compound, space group, case, functional, min. optical phonon freq. at Γ (imag. as negative) [cm⁻¹]
PbOS, P4/nmm, -, r²SCAN+rVV10, -104.1
NiSi, Pmmn, -, PET-OMat-S (machine-learned potential), 183.8
InYB2N4, Cm, under an applied pressure of 5 GPa, GGA-PBE, 66.85
Sn3S5Se, P3m1, -, PBE+D3(BJ), 23.42
ordered In0.125Ga0.5Al0.375N, Cm, -, SevenNet-0 (machine-learned potential), 98.38
ordered Cd0.5Zn0.5Se, Pmc2_1, same cell size and shape as CdZnS2, GGA-PBE, -28.50
RuMoV2, Fm-3m, under an applied pressure of 4.5 GPa, WC, 210.2
CaPb3Se2S2, P4/mmm, -, PET-MAD-S 1.6 (machine-learned potential), 14.44